Calculated properties

AlCl3 on the bare gold (111) surface, molecular adsorption, coverage 0.86 nm⁻² by vdW-DF2 (remark: the real surface's reconstruction is left out) -> minimum Al-Au distance between adsorbate Al and surface Au 2.63 Å